Computed values

r²SCAN+rVV10 gives amorphous Ge31Se63Te6 (remark: a learned potential made the glass) an isochoric specific heat capacity from harmonic phonons at 100 K of 0.210 J g⁻¹ K⁻¹, an isochoric specific heat capacity from harmonic phonons at 150 K of 0.254 J g⁻¹ K⁻¹, an isochoric specific heat capacity from harmonic phonons at 200 K of 0.275 J g⁻¹ K⁻¹, an isochoric specific heat capacity from harmonic phonons at 250 K of 0.287 J g⁻¹ K⁻¹, an isochoric specific heat capacity from harmonic phonons at 300 K of 0.294 J g⁻¹ K⁻¹ and an isochoric specific heat capacity from harmonic phonons at 400 K of 0.302 J g⁻¹ K⁻¹.
r²SCAN gives amorphous W57B31Nb12 (remark: a learned potential made the glass) an isochoric specific heat capacity from harmonic phonons at 100 K of 0.102 J g⁻¹ K⁻¹, an isochoric specific heat capacity from harmonic phonons at 150 K of 0.132 J g⁻¹ K⁻¹, an isochoric specific heat capacity from harmonic phonons at 200 K of 0.152 J g⁻¹ K⁻¹, an isochoric specific heat capacity from harmonic phonons at 250 K of 0.165 J g⁻¹ K⁻¹, an isochoric specific heat capacity from harmonic phonons at 300 K of 0.175 J g⁻¹ K⁻¹ and an isochoric specific heat capacity from harmonic phonons at 400 K of 0.187 J g⁻¹ K⁻¹.
r²SCAN+rVV10 gives amorphous Ti₀.₃Nb₀.₂₆Ta₀.₂₄Hf₀.₂O₂.₂₅ (remark: a learned potential made the glass) an isochoric specific heat capacity from harmonic phonons at 500 K of 0.465 J g⁻¹ K⁻¹ and an isochoric specific heat capacity from harmonic phonons at 600 K of 0.482 J g⁻¹ K⁻¹.
r²SCAN+rVV10 predicts that amorphous Hf₀.₇₆Ge₀.₂₄O₂ (remark: a learned potential made the glass) has an isochoric specific heat capacity from harmonic phonons at 500 K of 0.358 J g⁻¹ K⁻¹ and an isochoric specific heat capacity from harmonic phonons at 600 K of 0.370 J g⁻¹ K⁻¹.
r²SCAN+rVV10 predicts that amorphous In39Zn36Sn25 oxide (remark: a learned potential made the glass) has an isochoric specific heat capacity from harmonic phonons at 500 K of 0.458 J g⁻¹ K⁻¹ and an isochoric specific heat capacity from harmonic phonons at 600 K of 0.471 J g⁻¹ K⁻¹.
r²SCAN+rVV10 gives amorphous Si–C–H (35 at.% Si, 42 at.% C and 23 at.% H, 2.383 g/cm3) (remark: a learned potential made the glass) an isochoric specific heat capacity from harmonic phonons at 100 K of 0.176 J g⁻¹ K⁻¹, an isochoric specific heat capacity from harmonic phonons at 150 K of 0.353 J g⁻¹ K⁻¹, an isochoric specific heat capacity from harmonic phonons at 200 K of 0.528 J g⁻¹ K⁻¹, an isochoric specific heat capacity from harmonic phonons at 250 K of 0.688 J g⁻¹ K⁻¹, an isochoric specific heat capacity from harmonic phonons at 300 K of 0.824 J g⁻¹ K⁻¹ and an isochoric specific heat capacity from harmonic phonons at 400 K of 1.03 J g⁻¹ K⁻¹.
r²SCAN+rVV10 gives amorphous Si₀.₅₅Y₀.₄B₀.₀₅O₁.₇₇₅ (remark: a learned potential made the glass) an isochoric specific heat capacity from harmonic phonons at 100 K of 0.228 J g⁻¹ K⁻¹, an isochoric specific heat capacity from harmonic phonons at 150 K of 0.346 J g⁻¹ K⁻¹, an isochoric specific heat capacity from harmonic phonons at 200 K of 0.439 J g⁻¹ K⁻¹, an isochoric specific heat capacity from harmonic phonons at 250 K of 0.513 J g⁻¹ K⁻¹, an isochoric specific heat capacity from harmonic phonons at 300 K of 0.573 J g⁻¹ K⁻¹ and an isochoric specific heat capacity from harmonic phonons at 400 K of 0.659 J g⁻¹ K⁻¹.
r²SCAN+rVV10 gives amorphous Si₀.₇₃Al₀.₂₇O₁.₈₆₅ (remark: a learned potential made the glass) an isochoric specific heat capacity from harmonic phonons at 100 K of 0.262 J g⁻¹ K⁻¹, an isochoric specific heat capacity from harmonic phonons at 150 K of 0.417 J g⁻¹ K⁻¹, an isochoric specific heat capacity from harmonic phonons at 200 K of 0.548 J g⁻¹ K⁻¹, an isochoric specific heat capacity from harmonic phonons at 250 K of 0.657 J g⁻¹ K⁻¹, an isochoric specific heat capacity from harmonic phonons at 300 K of 0.749 J g⁻¹ K⁻¹ and an isochoric specific heat capacity from harmonic phonons at 400 K of 0.887 J g⁻¹ K⁻¹.